Computed values

α-cristobalite SiO2(101) with 4.9 Q³ silanols/nm², C atom (in C6H17HfN2; bonded to 2 H, N and C; one of 2 alike) of the adsorbed product of the step O-Hf(NEtMe)3* + H2 → O-HfH(NEtMe)2* + HNEtMe (earlier: Hf(NEtMe)4 binds at O-H and loses NEtMe as HNEtMe), at a coverage of 0.61/nm²; r2SCAN+rVV10 (remark: the product may have lower forms); bond length C-H 1.10 Å; bond length C-N 1.46 Å; bond length C-C 1.52 Å; height above the adsorbate-free surface's top heavy atom 2.0 Å